* NbW3SeS3Te4 (space group Pm): optB88-vdW energy of mixing from NbW3Se4Te4 and NbW3S4Te4 in the Pm structure -6.592 meV/atom